DFT results

With r2SCAN meta-GGA, we obtain for KCO₂N₅ (P2₁/c) an energy above the convex hull of 636 meV/atom, an E_coh of 4.37 eV per atom and a mass density of 2.01 g cm⁻³. Calculations on the Mg-Ag-Sn compound Mg₂Ag₂Sn (P4/mbm) with r2SCAN meta-GGA yield a ħω_p of 6.43 eV, a root-mean-square Fermi velocity of 10.1 ×10⁵ m/s, a ρλ of 12.8 ×10⁻¹⁶ Ω m², a minimum plasma frequency of 6.10 eV, a ħω_p (max) of 7.06 eV and a figure of merit ρλ along the optimal transport axis of 11.4 ×10⁻¹⁶ Ω m². With r2SCAN+rVV10, we obtain for half-Heusler CePtBi a Ce-projected spin moment magnitude from a calculation with spin-orbit coupling of 0.90 Bohr magnetons. Calculations on the Pt-Al compound Pt₃Al₂ (I4/mmm) with r2SCAN meta-GGA yield a N(EF) of 0.32 per eV per atom.